Computed values

crystal; symmetry; system; functional; remark; result
layered hexagonal Al0.67Sc0.33N doped with 16.7 cat% B, held flat; -; epitaxial constraint: wurtzite-phase (0001), biaxial strain -2%, single quasirandom configuration, Al24Sc16B8N48; DFT-r2SCAN; not checked against measurements; energy relative to the wurtzite film 236.8 meV per formula unit
electron-induced heterolytic dissociation PtBr2(CO) → PtBr2⁻ + CO⁺ in the gas phase; -; -; CCSD(T)//ωB97X-D3(BJ); not checked against measurements; thermochemical threshold at 0 K 11.99 eV
amorphous InGaZnO4 (cooled at 3 K/ps); -; "O atom (bonded to 1 In and 2 Ga; 3.30 Å from the defect) at an O vacancy (charge 0; the missing O was bonded to 2 In and 1 Ga; nearest metals Ga at 1.6 Å, In at 1.8 Å, In at 2.4 Å, Ga at 3.3 Å and Zn at 3.4 Å)"; LAK on r2SCAN geometries; "such values missed their lab check; a learned potential made the glass"; ¹⁷O QCC (C_Q) 5.64 MHz
oxygen impurity at the (11-23)[1-100] symmetric tilt boundary in hexagonal close-packed ruthenium; -; Ru-site substitution, d = 0.4 Å from the GB plane, GB area per solute 0.83 nm²; DFT-r2SCAN; this method missed its lab check; segregation energy with respect to the interstitial solute in bulk Ru (negative if bound) -1.53 eV
otherwise H-terminated 4H-SiC(000-1) with bilayer steps; -; reaction CH3* + H* → CH4(g) (recombinative desorption) at two neighbouring atoms of a step's edge (Si-CH3 and Si-H), surface cell area 2.62 nm²; transition-state theory on HSE06-D3(BJ)//r2SCAN+rVV10; "r2SCAN+rVV10 missed its lab check on barriers; a spin crossing wasn't calculated; a state with two lone dangling bonds may have a lower, spin-polarized form"; "log10 of the rate constant in s⁻¹ at 1100 °C 0.6; log10 of the rate constant in s⁻¹ at 1350 °C 2.6; log10 of the rate constant in s⁻¹ at 1600 °C 4.1"
hydroxylated α-quartz SiO2(0001) (9.7 geminal silanols/nm²); -; "etch step (*O)SiF3 + Cl2(g) → *OCl + SiClF3(g) (Cl2 breaking the last Si-O back bond; once the site has reacted with 1 HF), 1.44 nm² supercell"; HSE06-D3(BJ)//r2SCAN+rVV10 with a CCSD(T) cluster correction; not checked against measurements; "adsorption energy of the pre-reaction complex (negative if exothermic) -0.19 eV; ΣE(isolated products) − ΣE(isolated reactants) 1.66 eV; reaction energy from separated reactants to adsorbed products 1.23 eV; desorption energy of the gas-phase product 0.42 eV"
a-Si3N4 with an areal density of 4.3 per nm² for NH2 and 4.3 per nm² for NH; -; "reaction N-H* + Hf(NMe2)4 → N-Hf(NMe2)3* + HNMe2 (Hf(NMe2)4 = tetrakis(dimethylamido)hafnium) at a full inhibitor layer of trichloro(propyl)silane (bound by Si(nPr)Cl3 + H* → SiC3H7Cl2* + HCl; 2.6 per nm²), less one molecule per cell,, 10 Pa gas pressure, 1.16 nm² cell"; transition-state theory on optB88-vdW//r2SCAN+rVV10; "not checked against measurements; its edge-sharing tetrahedra may be unusually reactive; one patch of a glass that a learned potential made; the slab has a lower form; with estimated vibrations"; "Arrhenius Ea of the reaction from the adsorbed state at 250 °C 1.20 eV; base-10 logarithm of the unimolecular rate constant from the adsorbed state in s⁻¹ at 250 °C -3.1; lg(k_rev/s⁻¹), T = 250 °C 10.3; log10 of the reaction probability per surface collision at 250 °C -15.0"
amorphous HfO2 with 6.7 OH per nm²; -; "reaction O-[C5H13O2Si]* + Hf(OtBu)4 → O-Hf(OtBu)3* + [C5H13O2Si]OtBu* (Hf(OtBu)4 = tetrakis(tert-butoxo)hafnium) at a full inhibitor layer of trimethoxy(propyl)silane (bound by Si(nPr)(OMe)3 + H* → SiC5H13O2* + CH4O; 2.5 per nm²), 1.19 nm² cell"; rev-vdW-DF2//r2SCAN+rVV10; "not checked against measurements; one patch of a glass that a learned potential made; other bonds change too"; ΔE_rxn (separated reactants → adsorbed products) 1.72 eV
clean Si(100)-p(2×2) with buckled dimers; -; O atom (bonded to H and C) of intact adsorbed hexafluoroacetylacetone (enol), coverage 0.85 × 10¹⁴ cm⁻²; r2SCAN on r2SCAN+rVV10 geometries; -; "O Bader charge (ground state) -1.16 e; Bader charge of O with the core hole (hole charge included) -0.72 e; core-hole-induced increase in the adsorbate's Bader electron count (overestimates CT) 0.23"
Ga at the Σ5 (210)[001] symmetric tilt grain boundary in fcc Al; -; substituting for Al 1.3 Å from the boundary plane, one solute atom per 0.89 nm²; DFT-r2SCAN; this method missed its lab check; segregation energy relative to a substitutional site in bulk Al (negative = favorable segregation) -0.28 eV
CH3CH(CH2)CH3 adlayer on the Al/Rh-terminated RhAl(110) surface; -; 1.01 nm² surface supercell; r2SCAN+rVV10//rev-vdW-DF2; "not checked against measurements; the surface itself rearranges; at best metastable in rev-vdW-DF2; a forced packing, past saturation"; mean reaction energy per adsorbate for forming the adlayer from CH4(g) and H2(g), at 7.9 nm⁻² 5.11 eV
cubic BAs; F-43m, #216; nitrogen incorporated on the arsenic sublattice, charge state 0, 1×10²⁰ defects per cm³; HSE06 (partly with r2SCAN force constants) + T-matrix and Boltzmann transport; the same calculation in r2SCAN missed its lab check; "mean phonon-defect scattering rate τ⁻¹ at a frequency of 1.5 THz 0.14 ns⁻¹; mean phonon-defect scattering rate τ⁻¹ at a frequency of 2 THz 0.40 ns⁻¹; mean phonon-defect scattering rate τ⁻¹ at a frequency of 3 THz 1.8 ns⁻¹; mean phonon-defect scattering rate τ⁻¹ at a frequency of 4 THz 6.8 ns⁻¹; mean phonon-defect scattering rate τ⁻¹ at a frequency of 6 THz 46 ns⁻¹; mean phonon-defect scattering rate τ⁻¹ at a frequency of 8 THz 74 ns⁻¹"
gaseous TiF(NH2)⁺; -; doublet, cation of: amidofluorotitanium; ωB97X-D3(BJ); -; "r(Ti-F) 1.734 Å; r(Ti-N) 1.834 Å; F-Ti-N bond angle 124 °"
non-polar orthorhombic (Pbcn) HfO2 with uncompensated vacancies on 4.69% of the O sites; -; relaxed lattice, Hf32O61 simulation cell; DFT-r2SCAN; not checked against measurements; "shortest edge length of the pseudo-cubic unit cell 4.928 Å; intermediate axis length of the pseudocubic unit cell 5.191 Å; longest edge of the pseudocubic cell 5.685 Å"
amorphous HfO2 on monolayer WSe2; -; "Hf atom (bonded to 7 O at 1.99 to 2.26 Å; 2.2 Å into the amorphous HfO2 from the interface) in a stack"; PBEsol ΔSCF on HSE06+D3(BJ) geometries; "atoms' shifts narrowly missed their lab check; one small model of the interface; the frozen core made Hf's shifts 21% too large in test molecules"; "Hf 4f CLS vs. mean BE inside a-HfO2 0.06 eV; initial-state contribution to the Hf 4f core-level shift relative to the mean line inside the amorphous HfO2 0.10 eV; core-hole screening contribution to the Hf 4f shift with respect to the average line in the interior of the amorphous HfO2 -0.04 eV"
reaction SiN(C(CH3)(NCH(CH3)2))(CH(CH3)2)* → iPr-amd* + Si* on Cu(111); -; iPr-amd: N,N'-diisopropylacetamidinate; harmonic transition-state theory on optB88-vdW//rev-vdW-DF2; the same calculation in rev-vdW-DF2 missed its lab check on barriers; "log10(kf/s⁻¹) at 200 °C 4.2; log10(kf/s⁻¹) at 300 °C 5.6; log10(kf/s⁻¹) at 400 °C 6.7; log10 of the reverse reaction rate per site in s⁻¹ at unit coverages and 300 °C 10.9"